formula  space group  system  method  remark  surface energy [J/m2]
HfPt2Au  P4/mmm  (110) surface, 7.3 Å film  DFT (r2SCAN)  -  1.42
Ta2WMo8  C2/m  (001) facet, 13.6 Å film  r2SCAN+SOC  doubtful: it includes the strain energy of another functional's geometry  3.55